First-principles data

We ran LDA on AgNCO (R-3) (remark: doubtful: it includes the strain energy of another functional's geometry) and found that its formation energy per atom is 0.31 eV per atom.
When CaMgAgAu₄ (#119) is calculated with r2SCAN, the formation energy per atom is -0.55 eV per atom.
When ordered Al₀.₃In₀.₁Ga₀.₆P (#1) is calculated with HSE06, the formation energy per atom is -0.56 eV per atom.
When Y₃Au₅ (#189) is calculated with OFR2, the formation energy per atom is -0.85 eV per atom.
We ran r2SCAN+rVV10 on Ca₂Au₆Sb (#164) (remark: doubtful: it includes the strain energy of another functional's geometry) and found that its formation energy per atom is -0.53 eV per atom.
When IrCo₃ (#187) is calculated with PBEsol, the formation energy per atom is 0.08 eV per atom.
When RbMoTeO₆ (#149) is calculated with TM (remark: doubtful: it includes the strain energy of another functional's geometry), the formation energy per atom is -1.63 eV per atom.
When a 2D sheet of BaPb₂C₂O₆F₂ (#166) (1L) is calculated with rVV10, the formation energy per atom is -2.06 eV per atom.
We ran LDA on LaAlWO₆ (#149) (remark: doubtful: it includes the strain energy of another functional's geometry) and found that its formation energy per atom is -3.19 eV per atom.
When MgZnGaPN₄ (#7) is calculated with r2SCAN+D3(BJ)-ATM, the formation energy per atom is -0.82 eV per atom.
We ran PBEsol on Ti₄WMn₅ (#123) and found that its formation energy per atom is -0.27 eV per atom.
We ran r2SCAN+SOC on CaY6Se8 (Fm-3m) and found that its formation energy per atom is -2.15 eV per atom.
When BaSr2Zr2PbO9 (P3m1) is calculated with PBEsol, the formation energy per atom is -2.85 eV per atom.
We ran SOGGA on Mn₂Ga₂Sn (#164) (remark: doubtful: it includes the strain energy of another functional's geometry) and found that its formation energy per atom is 0.03 eV per atom.
When Sc5SiSe3S (Cm) is calculated with r2SCAN, the formation energy per atom is -1.74 eV per atom.
We ran HSE06 on Sc₃AgRh₂Ge₃ (#38) and found that its formation energy per atom is -0.96 eV per atom.